DFT results

GGA-PBEsol run on InPdNiCoSb (Pmc2_1, no. 26), 2/2 superlattice finished: E_form = -0.18 eV atom⁻¹
SevenNet-l3i5 (machine-learned potential) run on Sr2SiGeO6 (P4/mmm), 1 + 1 superlattice finished: E_form = -2.44 eV atom⁻¹
GGA-PBEsol run on Al2AsP (P-6m2), 3 + 3 superlattice finished: E_form = -0.33 eV atom⁻¹
PET-MAD-S 1.6 (machine-learned potential) run on MoWSiGe3 (Cm), 2 + 2 superlattice finished: E_form = -0.06 eV atom⁻¹
rev-vdW-DF2 run on Ta2CSeTe, two-dimensional crystal finished: E_form = -0.62 eV atom⁻¹
SevenNet-0 (machine-learned potential) run on FeIr2Co intermetallic (P4/mmm, no. 123) finished: E_form = -0.03 eV atom⁻¹
PET-OMat-S (machine-learned potential) run on In2Cd2AgNaS6 (Pm, no. 6), 1/1 superlattice finished: E_form = -0.64 eV atom⁻¹
PET-OMat-S (machine-learned potential) run on Y2PtAl intermetallic (Amm2, no. 38) (remark: doubtful: it relaxed to a cell whose proportions differ from the given one's by over 8%) finished: E_form = -0.85 eV atom⁻¹
SevenNet-0 (machine-learned potential) run on W4Ir2PtAg intermetallic (Pmm2, no. 25) finished: E_form = -0.13 eV atom⁻¹
GGA-PBEsol run on Cd2C3 (C2/m) finished: E_form = 0.91 eV atom⁻¹
PET-OMAD-S (machine-learned potential) run on hafnium silver mercury nitride (Hf4AgHgN2) (P-6m2, no. 187), 1/1 superlattice finished: E_form = -1.05 eV atom⁻¹
rSCAN run on Rh6IrPt intermetallic (P4/mmm, no. 123), 1/1 superlattice (remark: doubtful: it includes the strain energy of another functional's geometry) finished: E_form = -0.02 eV atom⁻¹
MS2 run on TlAgSe (P4/nmm) finished: E_form = -0.17 eV atom⁻¹ [observed: TlAgSe (phase not stated): formation enthalpy -75.8 kJ/mol (298 K, EMF)]
r²SCAN run on Mo4Ir2PtAg intermetallic (Pmm2, no. 25) finished: E_form = -0.11 eV atom⁻¹
GGA-PBEsol run on hafnium nickel germanide (HfNiGe) (P-6m2, no. 187) finished: E_form = -0.73 eV atom⁻¹
GGA-PBEsol run on Pb2Sb2O4ICl (Amm2, no. 38) finished: E_form = -1.26 eV atom⁻¹
RPA@r²SCAN run on chromium carbide (Cr2C) (I4/mcm, no. 140) finished: E_form = 0.03 eV atom⁻¹
HSE06+D3(BJ) run on Sn2Zr2S5Se2Te (P3m1, no. 156), 4/4 superlattice (remark: doubtful: it includes the strain energy of another functional's geometry) finished: E_form = -1.05 eV atom⁻¹
MS-B86bl run on Ta4VW intermetallic (Pmmm, no. 47), 2/2 superlattice (remark: doubtful: it includes the strain energy of another functional's geometry) finished: E_form = -0.02 eV atom⁻¹
SevenNet-l3i5 (machine-learned potential) run on Ge4N4SO (Cm) finished: E_form = -0.34 eV atom⁻¹
MS-B86bl run on Ni2BC (Amm2, no. 38), 1/1 superlattice finished: E_form = 0.17 eV atom⁻¹
MACE-MPA-0 (machine-learned potential) run on CoNiSn intermetallic (Cmcm, no. 63) finished: E_form = -0.01 eV atom⁻¹
PET-OMat-S (machine-learned potential) run on Nb3TaTiMo2 (R-3m), 2 + 2 superlattice finished: E_form = -0.07 eV atom⁻¹
GGA-PBEsol run on LiPdAu (P-4m2), 2 + 2 superlattice finished: E_form = -0.26 eV atom⁻¹
optB86b-vdW run on Cr3Sn intermetallic (P6_3/mmc, no. 194) finished: E_form = 0.24 eV atom⁻¹
GGA-PBEsol run on Sc2Fe2CoAl (C2/m) finished: E_form = -0.38 eV atom⁻¹
WC run on hafnium titanium zinc nitride (HfTiZnN) (P2/m, no. 10), 1/1 superlattice (remark: doubtful: it includes the strain energy of another functional's geometry) finished: E_form = -1.17 eV atom⁻¹
r²SCAN run on Cu4TiGeSe3S3 (Cm), 1 + 1 superlattice finished: E_form = -0.58 eV atom⁻¹
r²SCAN run on GdNiSn intermetallic (P6_3/mmc, no. 194) (remark: doubtful: it includes the strain energy of another functional's geometry) finished: E_form = -0.58 eV atom⁻¹
vdW-DF-cx run on CrCu3 intermetallic (Pm-3m, no. 221) (remark: not the ground state; doubtful: it includes the strain energy of another functional's geometry) finished: E_form = 0.29 eV atom⁻¹
SCAN run on Ag2GeSTe2 (Cmc21) (remark: doubtful: it includes the strain energy of another functional's geometry) finished: E_form = -0.09 eV atom⁻¹
HSE run on Pd2Pt2CoNi intermetallic (P4mm, no. 99), 1/1 superlattice (remark: doubtful: it includes the strain energy of another functional's geometry) finished: E_form = -0.30 eV atom⁻¹